DFT results

## cubic FeBaO$_{3}$ (Pm$\bar{3}$m, No. 221), -1.2% uniaxial strain along [111]
PET-OMat-S (machine-learned potential) results
elastic strain energy: 1.301 meV per atom
applied uniaxial stress (σ > 0 for tension): -2.686 GPa

## orthorhombic CSi$_{4}$ (Imm2, No. 44), +4.5% biaxial strain in the (001) plane
PBEsol results
elastic strain energy: 37.83 meV per atom
⟨σ$_{∥}$⟩ (tension positive): 8.440 GPa

## monoclinic distrontium stannate (P2$_{1}$/c, No. 14), +1.6% uniaxial strain along [010]
PBEsol results
elastic strain energy: 1.426 meV per atom
applied uniaxial stress (σ > 0 for tension): 1.884 GPa

## In5GaSb6 (C222), +2% biaxial strain in the (010) plane
r2SCAN results
elastic strain energy: 4.864 meV per atom
⟨σ$_{∥}$⟩ (tension positive): 1.173 GPa